TiIrCoCu [No. 216] by WC => near-Fermi-level density of states (DOS, window half-width ≈ 0.2 eV) 1.187 states/eV per atom, average vF 2.082 10⁵ m/s, maximum local spin moment 0.463 μ_B
YZn2Al [No. 194] by DFT (r2SCAN) => bulk modulus K 78 GPa
PdAgZnCd [No. 216] by DFT (r2SCAN) => near-Fermi-level density of states (DOS, window half-width ≈ 0.2 eV) 0.297 states/eV per atom, average vF 12.49 10⁵ m/s, VRH shear modulus G 17.39 GPa, Young's modulus (Voigt–Reuss–Hill average) 49.73 GPa, elastic stiffness coefficient c11 121.6 GPa, elastic stiffness coefficient c12 116.0 GPa
NaAg2InCl6 [No. 146] by DFT (r2SCAN) => lowest Γ-point phonon frequency excluding acoustic modes (imaginary reported as negative) 40.04 1/cm
TaMoS2Se2, two-dimensional crystal, uniaxial strain of +1% parallel to the shortest primitive vector by hybrid DFT (HSE06) (remark: doubtful) => work function 6.04 eV
Fe5Al6 [No. 71], -1% biaxial strain parallel to (010) by PET-OMat-S (machine-learned potential) => volume 12.8 Å3/atom
MgTa4InC2 [No. 187] by hybrid DFT (HSE06) => calculated band gap 0.00 eV
GeCl3F3Si [No. 12], external pressure of 3 GPa by rVV10 => direction-averaged hole mass mh (harmonic mean) 1.299 mₑ